First-principles data

PbZnSSe (space group R3m); SCAN; calculated min. direct gap 1.286 eV
RbAuTeSe₂ (space group C2/c); PET-OMat-S+D3(BJ) (machine-learned potential); B0 22 GPa
MnGa4 (space group Im-3m); MACE-MPA-0 (machine-learned potential); atomic volume 18 Å³ per atom
Sc₃IrZn₂ (space group P4/mmm); r2SCAN-L; E_f -0.6 eV/atom
FrKAgAuTe2 (space group P3m1); BEEF-vdW; atomic volume 37 Å³ per atom
ordered Pb₂CdSe₁.₅Te₁.₅ (space group Cm); DFT (PBEsol); E_f -0.4 eV/atom
ordered HfS₁.₅Te₀.₅ (space group P3m1); rVV10; minimum optical phonon frequency ω_min at the Γ point (imaginary modes negative) 21.41 cm^-1
AuCd₄ (space group I4/m); DFT (r2SCAN); crystallographic density Dx 10.69 g/cm³; mean NN distance 3.021 Å; lattice parameter a 6.877 Å; c-axis lattice parameter 4.250 Å; average of the 12 shortest interatomic distances from the Cd site 3.054 Å
Cu₂LaYS₄ (space group I4̄m2); DFT (PBEsol); hole effective mass (harmonic mean over directions) 0.842 m0
IrRu₅ (space group Cmmm), (001) biaxial strain, ε∥ = -3%, ε⊥ = 0; DFT (r2SCAN); calculated energy gap 0.0 eV
Ti₃WCoAl₅ (space group P4mm); PET-OMat-S (machine-learned potential) (remark: without LO-TO splitting); highest-frequency Γ mode without LO–TO splitting 350 cm^-1
BiGaO₂S (space group P4mm); DFT (r2SCAN); minimum optical phonon frequency ω_min at the Γ point (imaginary modes negative) 110.0 cm^-1